Calculated properties

1. silicon at the Σ5 (001) twist grain boundary in body-centered cubic molybdenum, substituting for Mo 1.2 Å from the boundary plane, one solute atom per 0.99 nm²: r²SCAN (remark: this method missed its lab check) segregation energy from a substitutional site in bulk Mo (negative if bound) -0.31 eV